We ran r2SCAN-D4//ωB97X-D3(BJ) on the gas-phase reaction between SiHCl3 and SiF2 yielding the insertion product SiHCl2SiClF2 (remark: the same calculation in ωB97M-V missed its lab check on activation energies) and found that its ΔH‡(298 K) relative to separated reactants on the singlet surface is 41.5 kJ mol⁻¹.

When a Zn atom (bonded to 4 O; 3.72 Å from the defect) at an O vacancy holding two H (charge +2; as one H on metal and a hydroxyl; the missing O was bonded to 4 Zn; nearest metals Zn at 2.1 Å, Zn at 2.2 Å, Zn at 2.3 Å, Zn at 2.8 Å and Zn at 3.7 Å) in amorphous Ga-Zn oxide (Ga:Zn = 1:5) is calculated with r2SCAN (remark: not checked against measurements; a learned potential made the glass; without the cell's charged background, about 0.2 eV higher per unit of positive charge; with the core hole its sign may differ), the Zn 1s BE shift (initial state only) vs. mean Zn BE of the defect-free film is -0.01 eV and the initial-state Zn 1s core-level binding energy shift relative to the same atom in the defect-free structure is 0.03 eV.